Simulation summary

Task: estimate the r2SCAN+U+rVV10 result for FeI2 [C2/m, monoclinic].
Answer: field gradient Vzz (Fe) 18.2 ×10²¹ V/m², field gradient's asymmetry (Fe) 0.07, field gradient Vzz (I) -7.54 ×10²¹ V/m², field gradient's asymmetry (I) 0.81, quadrupole coupling size (I) 125 MHz and highest NQR line (I) 34.2 MHz

Q: What does r²SCAN give for AgAu4Ga3Sr2 [P-4m2, tetragonal]?
A: The field gradient Vzz (Sr) is 1.25 ×10²¹ V/m², the field gradient's asymmetry (Sr) is 0.83, the quadrupole coupling size (Sr) is 9.22 MHz, the highest NQR line (Sr) is 1.45 MHz, the field gradient Vzz (Ag) is 3.36 ×10²¹ V/m² and the field gradient's asymmetry (Ag) is 0.00.

Q: What does r²SCAN give for PtRhRu2 [P4mm, tetragonal]?
A: The field gradient Vzz (Rh) is 0.69 ×10²¹ V/m² and the field gradient's asymmetry (Rh) is 0.00.

Task: estimate the r²SCAN result for Al7Cu5La [Imm2, orthorhombic].
Answer: field gradient Vzz (La) 1.59 ×10²¹ V/m², field gradient's asymmetry (La) 0.76, quadrupole coupling size (La) 7.92 MHz and highest NQR line (La) 1.59 MHz